{"formula": "rhombohedral MoS2", "case": "In-for-Mo substitution", "xc": "DD-RSH-CAM", "remark": "this method missed its lab check", "transition level ε(−/2−) measured down from the CBM [eV]": 0.50}
{"formula": "GeAsSe", "sg": "Pnna", "case": "interstitial Ru", "xc": "r²SCAN+rVV10 with HSE06 band edges", "remark": "a lower state may be missing; the guest may have taken a host atom's site; less sure for a partly filled d or f shell; a charge may not be stable", "transition level ε(2−/3−) measured down from the CBM [eV]": 0.09}
{"formula": "a-In-Hf-Zn-O (In:Hf:Zn = 3:1:2) containing an H_i defect", "case": "avg. over sites", "xc": "r2SCAN meta-GGA", "remark": "a learned potential made the glass; not checked against measurements; the RPA puts such levels lower in energy; some of its traps are shallow in r2SCAN, and may ionise in a larger cell", "transition level ε(+/−) measured down from the CBM [eV]": -0.61, "thermodynamic transition level ε(+1/-1) measured downwards from the CBM, after any downhill hop in each charge state [eV]": -0.62}
{"formula": "Cd replacing B next to a vacant N site in a free-standing h-BN monolayer", "xc": "HSE06 hybrid DFT", "remark": "the electrons may not be bound; the conduction band edge is a weakly bound state; such values missed their lab check", "transition level ε(−/2−) measured down from the CBM [eV]": -0.91}
{"formula": "oxygen vacancy, amorphous InGaZnO4, 270 K/ps cooling", "case": "S8 (168-atom structural model)", "xc": "HISS", "remark": "a learned potential made the glass; not checked against measurements", "CTL (+2/0) depth from the CBM, most stable site at each charge [eV]": 0.17}
{"formula": "O interstitial in amorphous In-Zn-O (In:Zn = 1:2)", "case": "at a site where it rests at charge 0 as a peroxide ion, with O bonded to Zn at 1.97 Å, Zn at 2.08 Å, and O bonded to In at 2.13 Å, In at 2.23 Å, Zn at 2.42 Å", "xc": "r2SCAN meta-GGA", "remark": "a learned potential made the glass; not checked against measurements, and a related check on crystals missed; a single hole may be bound too weakly; one site in one model; includes a lasting rearrangement of the glass", "transition level ε(−/2−) measured down from the CBM [eV]": 0.60, "transition level ε(−/2−) measured from the VBM [eV]": 0.36}
{"formula": "a-In-Ga-Sn-O (In:Ga:Sn = 4:1:1) containing an H_i defect", "case": "S5 (155-atom structural model)", "xc": "DD-PBE0", "remark": "a learned potential made the glass; not checked against measurements", "Ec − E(+1/-1) between the ground-state sites of the two charge states (q = -1: hydride only) [eV]": -1.13, "CTL (+1/-1) depth from the CBM, most stable site at each charge [eV]": -0.83}
{"formula": "self-trapped holes (a peroxide at charge +2) in amorphous Ga-Zn oxide (Ga:Zn = 2:1)", "case": "mean of sites at the valence band edge", "xc": "DD-PBE0", "remark": "a learned potential made the glass; not checked against measurements, and a related check on crystals missed", "transition level ε(2+/0) measured down from the CBM [eV]": 3.00, "transition level ε(2+/0) measured from the VBM [eV]": 1.44}
{"formula": "O vacancy in amorphous In–Sn–Zn–O with a cation ratio In:Sn:Zn of 3:1:2", "case": "avg. over sites", "xc": "HISS", "remark": "a learned potential made the glass; not checked against measurements; some of its traps are shallow in r2SCAN, and may ionise in a larger cell; leaves out sites that trap nothing; at some sites another trap is over 1 eV lower", "transition level ε(2+/0) measured down from the CBM [eV]": -0.22, "thermodynamic transition level ε(+2/0) measured downwards from the CBM, after any downhill hop in each charge state [eV]": -0.30, "+2/0 thermodynamic charge-state transition level below the conduction band minimum, one site for both charges [eV]": 0.10}
{"formula": "GeSi3", "sg": "P-4m2", "case": "Ir on Si's site, an ordered alloy, on the 1c site with 4 Si neighbours at a mean 2.36 Å", "xc": "DD-RSH-CAM", "remark": "spin-orbit coupling matters here, and is left out; less sure for a partly filled d or f shell; a charge may not be stable; this method missed its lab check", "transition level ε(0/−) measured down from the CBM [eV]": 0.18}
{"formula": "O vacancy in amorphous In–Ga–Zn–O with a cation ratio In:Ga:Zn of 3:2:1", "case": "S6 (174-atom structural model)", "xc": "HSE06 hybrid DFT", "remark": "a learned potential made the glass; not checked against measurements; the RPA puts such levels lower in energy", "CTL (+2/0) depth from the CBM, most stable site at each charge [eV]": -0.48}
{"formula": "interstitial O in amorphous Ga-Zn oxide (Ga:Zn = 1:5)", "case": "at a site where it rests at charge 0 as a peroxide ion, with O bonded to Zn at 2.02 Å, Zn at 2.03 Å, Zn at 2.10 Å, and O bonded to Zn at 1.96 Å, Zn at 2.16 Å", "xc": "r2SCAN meta-GGA", "remark": "a learned potential made the glass; not checked against measurements, and a related check on crystals missed; the RPA puts such levels lower in energy; one site in one model; a lower form exists; includes a lasting rearrangement of the glass", "transition level ε(0/2−) measured down from the CBM [eV]": 0.93}